DFT results

- InGa2Al3P6 (space group P31m): GFN1-xTB (tight binding) volume per atom 22 A^3/atom